HSE06 without dispersion (on r²SCAN+rVV10's structures) run on Bi2Sb2TeSe5 (P2_1/m), scheme: MBD-FI, parts: layers finished: HSE06 interlayer binding energy without van der Waals correction = -1.8 meV/Å²
the tool for HSE06 with many-body dispersion run on CuTe2Cl (Cmce), scheme: MBD-FI, parts: layers finished: HSE06 interlayer binding energy without van der Waals correction = -0.8 meV/Å²
HSE06 without dispersion (on r²SCAN+rVV10's structures) run on MgSn18S41 (P1), scheme: MBD-FI, parts: layers finished: HSE06 interlayer binding energy without van der Waals correction = -5.2 meV/Å²
HSE06 without dispersion (on r²SCAN+rVV10's structures) run on SiB2CS2 (R3m), scheme: MBD, parts: layers finished: HSE06 interlayer binding energy without van der Waals correction = -3.3 meV/Å²